Calculated properties

According to r2SCAN, Cu<sub>3</sub>AgNb<sub>4</sub>O<sub>12</sub> (space group #1) (at 5 GPa) has a calculated bandgap of 0.82 eV. At the r2SCAN level, rhombohedral Bi (space group #166) (+0.75% shear strain between [1-100] and [11-20]) shows a mean NN distance of 3.072 Å, a minimum first-shell coordination distance d<sub>min</sub> of Bi of 3.072 Å and a longest Bi–X distance (X = first-shell neighbor) of 3.640 Å.